DFT results

At the rev-vdW-DF2 level, the band of the O-H stretch of hydrogen-bonded OH bonded to Si (the lower in wavenumber of 2 such; one mode per cell) at the reacting site before the step O-H* + SiH3(NiPr2) → O-SiH3* + HNiPr2 on a-SiO2 (4.1 OH/nm²) (A_cell = 1.5 nm²) (remark: one small patch, and a learned potential made the glass) shows a mean length of the stretching bonds of 0.985 Å. At the PBEsol level, the band of the Ge-H stretch of GeH bonded to three Si (one mode per cell) at the reacting site after the step SiH4(g) → SiH3* + H* (at neighbouring atoms of two dimers in one row (bare Ge and bare Ge)) on clean Si(001)-2×1 (2.4 nm² cell) (remark: the product may have lower forms) shows a mean length of the stretching bonds of 1.551 Å.